First-principles data

r2SCAN gives In3AlNAs3 [P3m1] (+2.4% biaxial strain parallel to (0001)) an E(ε) − E(0) of 11.23 meV/atom and a mean in-plane normal stress in the tension-positive convention of 3.055 GPa.

MACE-MPA-0 (machine-learned potential) predicts that Ru4PtNi [Cm] (Cm order with 38% unlike pairs) has an energy difference ΔE with respect to the Amm2 ordered configuration of -4.589 meV/atom.